Ir at one outermost-plane Si site of the Si-terminated C49-TiSi2(021) slab, axes a < c < b
functional: RPBE on rescaled rev-vdW-DF2 geometries
remark: the same calculation in rev-vdW-DF2 missed its lab check on pure metals; the real surface would probably be partly covered by its own adatoms
substitutional energy of Ir at the Si site (μ_Ir and μ_Si from the pure solids): 0.54 eV
segregation energy ΔE_seg referenced to a like site 5.4 Å beneath the surface (negative values favour this site): -0.29 eV